First-principles data

rev-vdW-DF2 run on NH2 adsorbed on Mo(110) finished: nearest-neighbour N_ads–Mo_surf distance = 2.17 Å, length of the N–H bond in the adsorbed state = 1.02 Å